DFT results

Formula	Space group	Case	Functional	Result
CsPtF6	R-3m	-3% uniaxial strain along [1-100]	PET-MAD-S 1.6 (machine-learned potential)	mean atomic volume 18.1 A^3/atom
CoPd2Cu4	R3m	-	EAM (force field)	bulk modulus B 145 GPa